[DFT-PBEsol] CaIr2C2 (Fddd): density of states within about 0.2 eV of the Fermi level = 0.416 states/eV per atom
[AM05] V2AuCu (P4mm): density of states within about 0.2 eV of the Fermi level = 1.220 states/eV per atom, mean Fermi velocity = 2.312 10⁵ m/s
[rev-vdW-DF2] Sr2AgHg (Amm2): density of states within about 0.2 eV of the Fermi level = 0.655 states/eV per atom, mean Fermi velocity = 4.335 10⁵ m/s, shear modulus (Hill average) = 11.69 GPa, Young's modulus (Hill average) = 30.94 GPa, Poisson's ratio (Hill average) = 0.323, longitudinal speed of sound in a polycrystal = 2.694 km/s
[r2SCAN+rVV10] MnPt5 (Cmmm), -1% (010) biaxial strain: density of states within about 0.2 eV of the Fermi level = 0.753 states/eV per atom, spin polarisation near the Fermi level = 21.48 %, largest spin moment on one atom = 4.152 μB
[DFT-PBEsol] TiV3 (P4/nmm): density of states within about 0.2 eV of the Fermi level = 1.711 states/eV per atom
[TM] ZrAlC (P4/nmm): density of states within about 0.2 eV of the Fermi level = 0.326 states/eV per atom
[DFT-HSE06] ThCr2Si2-type SrCo2Si2, +1% biaxial strain in (001), no Poisson relaxation: density of states within about 0.2 eV of the Fermi level = 0.203 states/eV per atom, energy relative to the unstrained cell = 2.956 meV/atom, mean in-plane stress, positive in tension = 2.852 GPa
[SG4] Cu2SnTe3 (Imm2): density of states within about 0.2 eV of the Fermi level = 0.136 states/eV per atom
[OFR2] SnPbGe3Si3 (Pm): density of states within about 0.2 eV of the Fermi level = 0.045 states/eV per atom
[BLYP] CaNiZn4 (P-6m2): density of states within about 0.2 eV of the Fermi level = 0.536 states/eV per atom
[DFT-r2SCAN] In4BiSb3 (I4mm), under 2 GPa pressure: density of states within about 0.2 eV of the Fermi level = 0.260 states/eV per atom
[DFT-HSE06] Ge3C (R3m), -1.5% uniaxial strain along [11-20]: density of states within about 0.2 eV of the Fermi level = 0.080 states/eV per atom
[vdW-DF2] SrCu3Si2 (P6/mmm): density of states within about 0.2 eV of the Fermi level = 0.474 states/eV per atom
[DFT-r2SCAN] NbCu2 (P6/mmm): density of states within about 0.2 eV of the Fermi level = 0.298 states/eV per atom, mean Fermi velocity = 5.330 10⁵ m/s, Drude plasma energy (mean over directions) = 4.838 eV, Drude plasma energy (in the basal plane) = 2.589 eV, Drude plasma energy (along c) = 7.537 eV, resistivity times mean free path, ρλ (mean over directions) = 16.06 10⁻¹⁶ Ω m²
[DFT-PBEsol] Sc3Zn2Al (P-3m1): density of states within about 0.2 eV of the Fermi level = 0.793 states/eV per atom, shear modulus (Hill average) = 48.11 GPa, Young's modulus (Hill average) = 120.8 GPa, elastic constant C11 = 168.2 GPa, elastic constant C12 = 49.40 GPa, elastic constant C13 = 28.17 GPa
[r2SCAN+D4] In5N4P (R3m): density of states within about 0.2 eV of the Fermi level = 0.063 states/eV per atom